| Crystal | Symmetry | Theory | Remark | Result |
|---|---|---|---|---|
| As1 Cd1 Se1 Y1 | R3m, no. 160 | GGA-PBEsol | without LO-TO splitting | top optical phonon 218 cm⁻¹ |
| VWPd2 | Cmmm | r²SCAN | - | volume 14.5 Å³ per atom |